DFT results

| Crystal | Space group | Theory | Result |
|---|---|---|---|
| Si wafer with 1×10¹⁸ atoms/cm³ In in the bulk and 1×10²¹ atoms/cm³ P initially in the top 60 nm after a 1250 °C, 0.001 s drive-in at 0.6× the interstitial level | - | r2SCAN solubility by mass action in a pair-diffusion simulation | electrically active surface concentration 32.6 10¹⁹ cm⁻³ |
| LiBiMgCl6 | R3 | r2SCAN+rVV10 | mass per unit volume 3.45 g/cm^3; E$_{hull}$ (compound itself excluded from the hull) 13 meV per atom; E$_{coh}$ per atom 3.29 eV per atom |
| BaI$_{2}$ | Fm$\bar{3}$m | r²SCAN | modulus of rigidity 8 GPa; E-modulus 21 GPa |
| ThIrGe3 | Cmmm | r2SCAN+rVV10 | enthalpy of formation -0.6 eV per atom |
| Eu2SF2 | P-3m1 | r²SCAN | elongation of the equilibrium crystal shape 1; flatness of the minimum-surface-energy crystal shape 1.09; largest {hkl} Wulff area fraction 82 %; average surface energy γ$_{avg}$ of the Wulff particle 0.47 J/m^2; 5 nm particle formation energy -3.334 eV per atom; sphericity (Wulff construction) 0.84 |
| CsIrGe | P4/nmm | PBE | enthalpy of formation -0.3 eV per atom |
| C14 GdRu$_{2}$ | - | r²SCAN | volume 18 Å^3/atom |
| KBaPt$_{4}$ | F$\bar{4}$3m | r2SCAN+rVV10 | enthalpy of formation -0.6 eV per atom |
| 10^20.2 cm⁻³ Al-doped germanium grown at a temperature of 690 °C | - | HSE (25% exact exchange in Si, 33% in Ge) | acceptor energy level 0.00736 eV |
| BaSn$_{2}$ (0001) surface | P$\bar{3}$m1 | PBE | work function 1.7 eV |
| BaYS2 | P63/mmc | r²SCAN | mass per unit volume 4.65 g/cm^3; E$_{hull}$ (compound itself excluded from the hull) 33 meV per atom; E$_{coh}$ per atom 5.33 eV per atom; N(E$_{F}$) 0.43 per eV per atom |
| Nb$_{5}$Te$_{2}$S$_{2}$ | C2/m | r2SCAN+rVV10 | volume 19 Å^3/atom |
| La-first Y$_{3}$Si$_{5}$/Si interface at a doping concentration of 2 × 10²⁰ cm⁻³ | - | PBE | Φ$_{Bn}$ 0.237 eV; W$_{sep}$ 2.76 J/m^2; depth of the electron chemical potential in the slab's own bands 0.00 eV; log₁₀ of the contact resistivity for p-type doping -8.54 Ω cm² |
| YTeBr | Cmcm | r2SCAN+D4 | net magnetization 0.0 μB/atom |
| Dy$_{5}$Pd$_{2}$In | P4/mmm | r²SCAN | enthalpy of formation -0.6 eV per atom |
| Cu$_{3}$Mg$_{2}$SbO$_{6}$ | C2/m | HSE06 | theoretical minimum direct band gap 2.47 eV |